Calculated properties

crystal; symmetry; case; functional; result
O4TiW; Pmma, No. 51; (100) face, 7.9 Å film; DFT-PBEsol; near-Fermi-level density of states (DOS, window half-width ≈ 0.2 eV) 0.242 states/eV per atom
Li2NbO6Ta; R-3, No. 148; (11-20) face, 5.2 Å film; HSE06@PBE; ionization potential 8.08 eV